## substitutional P on Ge site 20 (7 Ti and 1 Si neighbors) in the amorphous Ti0.50(Si,Ge)0.50 contact film on Si0.5Ge0.5 (wide sample 3)
DFT (r2SCAN) results
volume increase due to the dopant: -0.150 Å3
residual energy after dopant removal: 0.0015 eV
size of the volume change retained after the dopant is taken out: 0.16 Å3